First-principles data

r²SCAN predicts that Pd_{Ir} (site 1 of 3) in orthorhombic Ir4ScLa2Sb3 (C222) (sublattice concentration 1/12) has an energy of substitution of -0.46 eV.